Simulation summary

gas-phase OH⁺ formation via e⁻ + RhCl₂(OH) → RhCl₂ + OH⁺ + 2e⁻
functional: B2GP-PLYP-D3(BJ)//ωB97X-D3(BJ)
remark: not checked against measurements; a ground state's spin is unsure
thermodynamic threshold energy at 0 K: 15.33 eV

gas-phase dissociative ionization e⁻ + GaCl(NMe2)2 → GaCl(NMe2) + NMe2⁺ + 2 e⁻
functional: PBE0-D3(BJ)//ωB97X-D3(BJ)
remark: not checked against measurements; a ground state's spin is unsure; the ion is taken intact, though it has a lower isomer
thermodynamic threshold energy at 0 K: 11.64 eV

gas-phase dissociative electron attachment e⁻ + Ge(vinyl)3 → Ge(vinyl)2 + C2H3⁻
functional: B2GP-PLYP-D3(BJ)//ωB97X-D3(BJ)
remark: not checked against measurements
thermodynamic threshold energy at 0 K: 1.69 eV

gas-phase electron-impact dissociative ionization e + CCl₂Br → CClBr⁺ + Cl + 2e
functional: PBE0-D3(BJ)//ωB97X-D3(BJ)
remark: not checked against measurements
thermodynamic threshold energy at 0 K: 11.93 eV